ωB97X-D3(BJ) gives gaseous Cu(acac)(CNMe) (name: (acetylacetonato)(methyl isocyanide)copper) a Cu-O distance (center to ligand) of 1.976 Å, a Cu-C distance (center to ligand) of 1.847 Å, a smallest C-Cu-O angle of 132 degrees, a largest C-Cu-O angle of 133 degrees and a O-Cu-O angle of 95 degrees.
ωB97X-D3(BJ) gives the transition state of the gas-phase ligand exchange Cu(dmap)2 + SiH2Cl2 → Cu(dmap)Cl + SiH2ClOCH(CH2N(CH3)2)(CH3) (doublet path; dmap: 1-dimethylamino-2-propoxide) a Cu-O distance (breaking bond) of 2.03 Å, a Cu-O Mayer bond order (breaking bond) of 0.70, a Si-Cl distance (breaking bond) of 2.27 Å, a Si-Cl Mayer bond order (breaking bond) of 0.79, a Cu-Cl distance (forming bond) of 2.50 Å and a Cu-Cl Mayer bond order (forming bond) of 0.38.
PBE0-D3(BJ) gives gaseous Cu(acac) (acac: acetylacetonato) a Cu-O distance (centre to ligand) of 1.877 Å, an intrinsic atomic orbital charge on the central Cu of 0.71 e and a Bader charge on the central Cu of 0.69 e.
PBE0-D3(BJ) gives gaseous Cu(hfac)2 (hfac: hexafluoroacetylacetonate) a Cu-O distance (centre to ligand) of 1.91 Å, an intrinsic atomic orbital charge on the central Cu of 1.30 e and a Bader charge on the central Cu of 1.28 e.
ωB97X-D3(BJ) gives the transition state of the gas-phase ligand exchange Cu(acac)2 + SiH2Cl2 → CuH(acac) + SiHCl2OC(CH3)(CHC(CH3)(O)) (doublet path; acac: acetylacetonate) a Cu-O distance (breaking bond) of 2.00 Å, a Cu-O Mayer bond order (breaking bond) of 0.48, a Si-H distance (breaking bond) of 1.58 Å, a Si-H Mayer bond order (breaking bond) of 0.57, a Cu-H distance (forming bond) of 1.68 Å and a Cu-H Mayer bond order (forming bond) of 0.40.
ωB97X-D3(BJ) predicts that the gas-phase silylation Cu(P(CH3)3)(acac) + SiH4 → Cu(P(CH3)3)(SiH3) + Hacac (Hacac: acetylacetone (enol), acac: acetylacetonate) has a Cu-O distance (reacting bond in the first reactant) of 1.99 Å, a Cu-O Mayer bond order (reacting bond in the first reactant) of 0.83, a Hirshfeld charge on the Cu in the first reactant of 0.29 e, a H-Si distance (reacting bond in the second reactant) of 1.48 Å and a H-Si Mayer bond order (reacting bond in the second reactant) of 0.96.
ωB97X-D3(BJ) gives the reactant complex of the gas-phase ligand exchange Cu(acac)2 + Zn(C2H5)2 → Cu(C2H5)(acac) + Zn(C2H5)(acac) (doublet; acac: acetylacetonate) a Cu-O distance (bond that the reaction breaks) of 1.92 Å, a Cu-O Mayer bond order (bond that the reaction breaks) of 1.11, a Zn-C distance (bond that the reaction breaks) of 1.99 Å, a Zn-C Mayer bond order (bond that the reaction breaks) of 0.96, a Cu-C distance (bond that the reaction forms) of 4.19 Å and a Cu-C Mayer bond order (bond that the reaction forms) of 0.00.
ωB97X-D3(BJ) gives gaseous Cu(OiPr) (name: isopropoxocopper) a Cu-O distance of 1.802 Å.
ωB97X-D3(BJ) predicts that gaseous Cu(OMe) (name: methoxocopper) has a Cu-O distance of 1.793 Å.
ωB97X-D3(BJ) gives the transition state of the gas-phase ligand exchange Cu(acac)2 + AlH3 → CuH(acac) + AlH2(acac) (doublet path, step 2 of 2; acac: acetylacetonate) a Cu-O distance (bond that the reaction breaks) of 1.97 Å, a Cu-O Mayer bond order (bond that the reaction breaks) of 0.37, a Al-H distance (bond that the reaction breaks) of 1.76 Å, a Al-H Mayer bond order (bond that the reaction breaks) of 0.38, a Cu-H distance (bond that the reaction forms) of 1.60 Å and a Cu-H Mayer bond order (bond that the reaction forms) of 0.57.
ωB97X-D3(BJ) gives gaseous Cu(OAc)2 (name: bis(acetato)copper) a Cu-O distance (center to ligand) of 1.981 Å, a smallest O-Cu-O angle of 67 degrees and a largest O-Cu-O angle of 180 degrees.